Simulation summary

face-centered cubic Ir(111) with randomly deposited, annealed Cl at an areal density of 3.9 atoms/nm², sample-averaged (N = 2), 102 Å² surface area per cell by r²SCAN + Boltzmann transport (remark: this method missed its lab check) → diffuseness 1 - p of electron scattering (share of drift momentum lost, 0 if specular) 0.889, added resistivity times thickness per surface of a thick film 5.21 μΩ cm nm
C/IrAl(110), CsCl-type substrate, one adsorbed C atom per cell, slab cell with in-plane area A = 101 Å^2 by PBEsol + Boltzmann transport (remark: the same calculation in r2SCAN missed its lab check on pure metals; a wider cell would probably scatter more) → diffuseness 1 - p of electron scattering (share of drift momentum lost, 0 if specular) 0.292, added resistivity times thickness per surface of a thick film (averaged over current directions) 11.90 μΩ cm nm, added resistivity times thickness per surface of a thick film (current along [001]) 7.77 μΩ cm nm, added resistivity times thickness per surface of a thick film (current along [1-10]) 15.90 μΩ cm nm, diffuse-scattering cross-section per defect 6.0 Å², rise in resistivity times thickness over the clean surface's, scaled to one defect per nm² 2.43 μΩ cm nm
CaF2-type PtAl<sub>2</sub>(110) with a single adsorbed O atom per supercell, slab cell with in-plane area A = 148 Å^2 by PBEsol + spin-orbit coupling + Boltzmann transport (remark: the same calculation in r2SCAN missed its lab check on pure metals) → diffuseness 1 - p of electron scattering (share of drift momentum lost, 0 if specular) 0.510, added resistivity times thickness per surface of a thick film (averaged over current directions) 7.87 μΩ cm nm, added resistivity times thickness per surface of a thick film (current along [1-10]) 7.34 μΩ cm nm, added resistivity times thickness per surface of a thick film (current along [001]) 8.40 μΩ cm nm, diffuse-scattering cross-section per defect 24.7 Å², rise in resistivity times thickness over the clean surface's, scaled to one defect per nm² 3.82 μΩ cm nm
melt-quenched SiOCH thin film on bcc W(100), 53 atoms/nm² layer, averaged over 2 samples, 161 Å² surface cell by r²SCAN + Boltzmann transport (remark: this method missed its lab check; a learned potential made the layer; the bare face reconstructs in this cell; a lower electronic state was found but not used) → diffuseness 1 - p of electron scattering (share of drift momentum lost, 0 if specular) 0.801, added resistivity times thickness per surface of a thick film 15.58 μΩ cm nm
O/Ru(10-11) (hcp Ru) at 16.2 O atoms/nm² after random deposition and annealing, mean of 2 samples, cut with its top layer 0.34 Å above the next, 105 Å² surface cell by r²SCAN + Boltzmann transport (remark: this method missed its lab check) → diffuseness 1 - p of electron scattering (share of drift momentum lost, 0 if specular) 0.865, added resistivity times thickness per surface of a thick film (averaged over current directions) 7.80 μΩ cm nm, added resistivity times thickness per surface of a thick film (current along [1-210]) 7.18 μΩ cm nm, added resistivity times thickness per surface of a thick film (current along [10-1-2]) 8.42 μΩ cm nm
SiO<sub>2</sub>/Ru(11-20) interface with hcp Ru and a thin melt-quenched SiO<sub>2</sub> layer, 38 atoms/nm² layer, averaged over 2 samples, 80 Å² surface cell by r²SCAN + Boltzmann transport (remark: this method missed its lab check; a learned potential made the layer) → diffuseness 1 - p of electron scattering (share of drift momentum lost, 0 if specular) 0.823, added resistivity times thickness per surface of a thick film (averaged over current directions) 6.34 μΩ cm nm, added resistivity times thickness per surface of a thick film (current along [0001]) 3.41 μΩ cm nm, added resistivity times thickness per surface of a thick film (current along [1-100]) 9.26 μΩ cm nm
P21/m AuAl(010) with one adsorbed C atom per cell, 160 Å² surface cell, cell with β = 92° by PBEsol + Boltzmann transport (remark: the same calculation in r2SCAN missed its lab check on pure metals; includes a change of the whole surface's reconstruction; a wider cell would probably scatter more) → diffuseness 1 - p of electron scattering (share of drift momentum lost, 0 if specular) 0.483, added resistivity times thickness per surface of a thick film (averaged over current directions) 9.68 μΩ cm nm, added resistivity times thickness per surface of a thick film (current along [100]) 11.82 μΩ cm nm, added resistivity times thickness per surface of a thick film (current perpendicular to [100]) 7.53 μΩ cm nm, diffuse-scattering cross-section per defect 41.6 Å², rise in resistivity times thickness over the clean surface's, scaled to one defect per nm² 8.34 μΩ cm nm
face-centered cubic Cu(110) with a commensurate 1×1 adlayer of atomic oxygen (one atom per cell), primitive surface unit cell by r²SCAN + Boltzmann transport (remark: this method missed its lab check; the layer's order was imposed; the layer has no moiré or disorder to scatter from) → diffuseness 1 - p of electron scattering (share of drift momentum lost, 0 if specular) 0.254, added resistivity times thickness per surface of a thick film (averaged over current directions) 3.34 μΩ cm nm, added resistivity times thickness per surface of a thick film (current along [1-10]) 3.16 μΩ cm nm, added resistivity times thickness per surface of a thick film (current along [001]) 3.53 μΩ cm nm
Mo/Si-terminated A15 Mo3Si(100) under a thin melt-quenched TiN layer, layer of 44 atoms per nm², mean of 2 samples, 95 Å² surface cell by LAK + Boltzmann transport (remark: the same calculation in r2SCAN missed its lab check on pure metals; a learned potential made the layer; so thin a layer can crystallize, which makes the result depend on the cell) → diffuseness 1 - p of electron scattering (share of drift momentum lost, 0 if specular) 0.746, added resistivity times thickness per surface of a thick film (averaged over current directions) 15.03 μΩ cm nm, added resistivity times thickness per surface of a thick film (current along the less resistive of two perpendicular surface axes) 14.45 μΩ cm nm, added resistivity times thickness per surface of a thick film (current along the more resistive of two perpendicular surface axes) 15.61 μΩ cm nm
Si/NiSi(010), MnP-type substrate, one adsorbed Si atom per cell, slab cell with in-plane area A = 114 Å^2 by r²SCAN + Boltzmann transport (remark: this method missed its lab check on pure metals) → diffuseness 1 - p of electron scattering (share of drift momentum lost, 0 if specular) 0.831, added resistivity times thickness per surface of a thick film (averaged over current directions) 18.02 μΩ cm nm, added resistivity times thickness per surface of a thick film (current along [100]) 14.43 μΩ cm nm, added resistivity times thickness per surface of a thick film (current along [001]) 21.60 μΩ cm nm, diffuse-scattering cross-section per defect 49.8 Å², rise in resistivity times thickness over the clean surface's, scaled to one defect per nm² 10.81 μΩ cm nm
NbSi<sub>2</sub>(10-11) (C40 phase) with a clean, flat Si-terminated surface, cleaved so that the top layer lies 0.67 Å above the next layer, (Si), 1×1 cell by LAK + Boltzmann transport (remark: the same calculation in r2SCAN missed its lab check on pure metals) → diffuseness 1 - p of electron scattering (share of drift momentum lost, 0 if specular) 0.570, added resistivity times thickness per surface of a thick film (averaged over current directions) 23.23 μΩ cm nm, added resistivity times thickness per surface of a thick film (current along [1-210]) 15.52 μΩ cm nm, added resistivity times thickness per surface of a thick film (current along [10-1-2]) 31.11 μΩ cm nm, diffuseness 1 - p of electron scattering (share of drift momentum lost, 0 if specular) (before relaxation) 0.523, added resistivity times thickness per surface of a thick film (if it were fully diffuse) 40.72 μΩ cm nm
fcc Rh(111) roughened by a compact island of about half a monolayer of its own atoms, slab cell with in-plane area A = 100 Å^2 by LAK + Boltzmann transport (remark: the same calculation in r2SCAN missed its lab check) → diffuseness 1 - p of electron scattering (share of drift momentum lost, 0 if specular) 0.903, added resistivity times thickness per surface of a thick film 4.67 μΩ cm nm